Computed values

Formula	Case	Method	Hirshfeld spin population on each C atom that bears no H	Hirshfeld spin population per CH group
gaseous CF3CH=CHCF3⁺	doublet, cation of: (E)-1,1,1,4,4,4-hexafluoro-2-butene	ωB97X-D3(BJ)	0.03	0.42